Simulation summary

compound	space group	case	experimental value	theory	remark	conduction-band effective mass [mₑ]
monoclinic As1 F1 O1	P21, #4	(010) biaxial strain, ε = +0.5%	-	AK13	-	1.49
C18H4F4N4Te4	P-1	-	-	r2SCAN+D4	-	1.80
coesite (SiO2)	C2/c, #15	(010) biaxial strain, ε = +0.8%	SiO2 (amorphous): electron mass = 0.5 m_e (film, tunnelling effective mass, thermally grown thin oxide, Fowler-Nordheim tunnelling)	DFT-PBEsol	-	0.47
orthorhombic Al3 B1 P4	Amm2, #38	-	-	MVS	doubtful	0.52